Computed values

DFT (PBEsol) run on BaSi2 [P4332], Re substituting for Si, 1 in 16 finished: substitutional energy = 1.9 eV
r2SCAN meta-GGA run on (001) Hf₅CN₄ surface [#139], 11.3 Å thick film finished: surface energy per unit area = 1.8 J/m²
r2SCAN meta-GGA run on (101̄1) BaMg₂P₂O₈ surface [#147], 4.0 Å thick film finished: surface energy per unit area = 0.5 J/m²
HSE06 hybrid DFT run on Rb₃OI [#194] finished: enthalpy of formation = -1.2 eV atom⁻¹
vdW-DF3-opt1 run on (101̄0) VMoP₂ surface [#164], 8.1 Å thick film finished: vacuum work function = 4.9 eV
PET-OMat-S (machine-learned potential) run on (100) ErPd₂Si₂ surface [#139], 8.2 Å thick film finished: surface energy per unit area = 1.4 J/m²
r2SCAN meta-GGA run on Co6Fe3AlIn2 [Immm] finished: DOS within ~0.4 eV of EF = 0.558 states/eV per atom, spin polarisation near the Fermi level = -37.87 %, modulus of rigidity (Hill average) = 86.14 GPa, Young's modulus (Voigt–Reuss–Hill average) = 221.1 GPa, maximum atom-resolved spin moment = 3.047 μB, mixing energy relative to Co₂FeAl and Co₂FeIn in the Fm3̄m structure = 9.045 meV per atom
PBEsol+D3 run on GaAl₂BAs₄ [#160], neutral Al-on-As antisite defect (next to 1 Al and 3 B), 32-atom supercell, elemental reference states (remark: doubtful: it includes the strain energy of another functional's geometry) finished: defect formation enthalpy ΔHf = 1.6 eV